With DFT (r2SCAN), we obtain for orthorhombic germanium(II) selenide (Pmmn) an average QTAIM charge of Ge of 0.71 e and an average QTAIM charge of Se of -0.71 e.